Calculated properties

formula & space group & method & result \\
\hline
CuPtNi$_{2}$ & Cmmm, no. 65 & r²SCAN & PDOS(E$_{F}$) of nickel 3d orbitals per eV per atom of Ni 1.13; PDOS(E$_{F}$) of platinum 5d orbitals per eV per atom of Pt 0.54; PDOS(E$_{F}$) of copper 3d orbitals per eV per atom of Cu 0.24 \\
Ni2ZnIn2 & P-3m1 & r²SCAN & In 5p orbital occupancy per atom 2.4; normalized first moment of the occupied In 5p projected density of states about E$_{F}$ -3.46 eV \\
Ta$_{2}$RaK$_{2}$O$_{7}$ & I4/mmm, no. 139 & HSE06 & calculated minimum direct band gap 3.70 eV; calculated E$_{g}$ (with SOC) 3.23 eV; calculated E$_{g}$^dir (with SOC) 3.47 eV \\
SnGa$_{2}$ZnSr & Imm2, no. 44 & r²SCAN & g(E$_{F}$) 0.18 per eV per atom \\
NbCoRuIn & F-43m & r²SCAN & total magnetic moment per atom 0.00 μB per atom \\
AgPbCuO4 & Imma & r²SCAN & mean atomic volume 13.4 Å³ per atom \\
Bi$_{2}$Se$_{3}$ & P2$_{1}$/m, no. 11 & r²SCAN shifted to the HSE06 gap + spin-orbit coupling & calculated onset–gap separation (E$_{onset}$ − E$_{gap}$) 0.13 eV; energy at which direct absorption first reaches 10 per micrometre 1.33 eV; α at 589 nm (direct transitions only) 39 per μm; ideal solar cell efficiency for a 0.5 μm thick absorber with direct absorption only 22.2 % \\
Ni$_{5}$Sc$_{2}$B$_{4}$ & C2, no. 5 & r²SCAN & mean Bader atomic volume of scandium 10.1 Å3; mean Bader atomic volume of nickel 11.8 Å3; mean Bader atomic volume of boron 8.8 Å3 \\
SnTaV3O12 & R3c & r²SCAN & V-site V$_{zz}$ 1.15 ×10²¹ V/m²; EFG asymmetry parameter η at the V site 0.66; absolute value of the nuclear quadrupole coupling constant of vanadium 1.44 MHz; highest V NQR frequency 0.294 MHz \\
CaPdAl2 & Cmcm & r²SCAN & modulus of rigidity 38.6 GPa; elastic modulus 95.4 GPa; lateral contraction ratio ν 0.24; mass per unit volume 4.17 g/cm³; bulk modulus B 54.8 GPa; universal elastic anisotropy index 0.83 \\
C$_{13}$H$_{16}$F$_{3}$NO & P$\bar{1}$, no. 2 & r²SCAN+rVV10 & mean atomic volume 9.2 Å³ per atom \\
NpSe2Br2 & C2/m & r²SCAN+rVV10 & average Bader charge of Np 1.96 e; average Bader charge of Se -0.37 e; average Bader charge of Br -0.61 e \\